Computed values

Task: estimate the DFT (PBEsol) result for the symmetric [1-10] tilt boundary Σ19 (116) with N solute in its core in body-centred cubic Mo (number of solute atoms per unit GB area = 1.63 nm⁻²) (remark: the same calculation in r2SCAN missed its lab check).
Answer: strongest-binding-site segregation energy, relative to the most stable site in bulk Mo (negative if bound) -2.12 eV